Computed values

Q: What does HSE06 give for the Sn2Pb3Se2Te3(110) surface (C2/m, No. 12) (8.3-Å-thick slab)?
A: The calculated band-gap energy is 1.19 eV.

Task: estimate the HSE06 result for the Rh3V(0001) surface (P6_3/mmc, No. 194) (8.5-Å-thick slab).
Answer: density of states within about 0.2 eV of the Fermi energy 0.875 states/eV per atom

Task: estimate the r²SCAN+rVV10 result for a neutral Zn-on-Cu antisite in RuCuZn2 (C2/m) (36-atom cell, from the pure elements) (remark: doubtful: it includes the strain energy of another functional's geometry).
Answer: formation energy E_f 0.04 eV

Q: What does r²SCAN+rVV10 give for the Ga2Zn2Sc(100) surface (I4/mmm, No. 139) (3.9-Å-thick slab)?
A: The electron work function is 4.12 eV.